When In2Bi2S5 in P-3m1, No. 164 is calculated with r²SCAN+D3(BJ), the ΔHf is -0.54 eV per atom.
When LuRuZn2 in I4/mmm is calculated with DFT-PBEsol, the elastic-constant Debye temperature TD is 269.4 K.
When W4Ag in I4/mmm is calculated with EAM (force field) (remark: doubtful: it relaxed to a cell whose proportions differ from the given one's by over 8%), the bulk modulus K is 258 GPa.
When RhNi2Ag3 in P4/mmm, No. 123 is calculated with r²SCAN+rVV10, the ΔHf is 0.34 eV per atom.
We ran DFT-r2SCAN on BaSr2S3 in P-3m1, No. 164 and found that its volumetric mass density is 3.848 g/cm3, its average nearest-neighbor distance is 3.068 Å, its lattice parameter along the a axis is 4.360 Å, its c is 10.71 Å and its S-site bond length averaged over the 6 nearest neighbours is 3.087 Å.
When Ti4InSiC2 in P-6m2, No. 187 is calculated with DFT-PBEsol, the bulk modulus K is 156 GPa.
We ran EAM (force field) on TiMoCu in P4/nmm, No. 129 and found that its V/N is 15.2 Å³ per atom.
When NbAgCo4 in F-43m (on the lattice of NbAgCu4) is calculated with DFT (LDA), the density of states within about 0.2 eV of the Fermi energy is 1.531 states/eV per atom, the spin polarization around the Fermi energy is -57.31 % and the maximum local spin moment is 0.809 μB.